DFT results

ScAlN2 [C2/m]; MACE-MPA-0 (machine-learned potential); ΔEf: -1.53 eV atom⁻¹
trigonal NbWS2Se2 [No. 156], chlorine at the selenium position (next to 3 Nb), 25% Cl doping; PBE+D3(BJ); lattice parameter a: 3.259 angstrom; unit-cell parameter c: 12.38 angstrom; average distance from the impurity site to the 3 nearest atoms: 2.519 angstrom; relative change in volume per atom: -1.381 %